DFT results

In experiments on unstrained CaF2 (Fm-3m), the band gap is 12.6 eV. At the LDA level, fluorite calcium fluoride (+2% biaxial strain in the (001) plane) shows a computed E_gap of 6.45 eV.
According to HSE06@PBE, Mg₂Cd₂SeTe₃ [Cm, monoclinic] (+1.6% uniaxial strain along [001], other dimensions held) has a computed E_gap of 1.90 eV.
At the GGA-PBEsol level, spinel CdCr2O4 [Fd-3m] shows a computed E_gap of 0.84 eV.
According to PW91, ZrPtSi [F-43m, cubic] (on the lattice of TiPtSi) has a computed E_gap of 1.58 eV.
At the r²SCAN level, ZnHgSTe [P4/mmm] shows a computed E_gap of 0.00 eV.
At the HSE06@PBE level, LiSbS₂ [R-3m, rhombohedral] (on the lattice of LiSbSe2) shows a computed E_gap of 1.47 eV.
According to GGA-PBEsol, RbYCdN₂ [P222, orthorhombic] (-1.2% biaxial strain in the (100) plane) has a computed E_gap of 0.35 eV.
According to GGA-PBE, TaNb₃Se₈ [P2/m, monoclinic] has a computed E_gap of 0.00 eV.
At the LDA level, HfVO₄ [Pmc2₁, orthorhombic] (+0.5% uniaxial strain along [001]) shows a computed E_gap of 0.00 eV.
At the r²SCAN level, WNi2Al [Fm-3m] shows a computed E_gap of 0.00 eV.
At the PBE+D3(BJ) level, NbW₃S₃Se₅ [Cm, monoclinic] (-1.5% uniaxial strain along [001]) shows a computed E_gap of 0.00 eV.
According to r²SCAN, GaYN₂ [P-6m2, hexagonal] has a computed E_gap of 0.00 eV.